Q: What does SevenNet-0 (machine-learned potential) give for B2NP (space group R3m) (remark: without LO-TO splitting)?
A: The highest zone-center phonon is 936 cm⁻¹.